DFT results

| formula | case | method | net spin on the atom (in its Voronoi cell) [electrons] | net s spin on the atom (in its PAW sphere) [electrons] | net p spin on the atom (in its PAW sphere) [electrons] |
|---|---|---|---|---|---|
| 4H-SiC | vanadium on the Si site adjacent to an interstitial F atom, 4H polytype, charge +1, spin 1/2, on the quasi-cubic site of Si, about C1 symmetry, nucleus: Si with 4 C at 1.87 to 1.89 Å, 3.22 Å from the atom with the most spin | HSE06 hybrid DFT | 0.002 | 0.001 | 0.001 |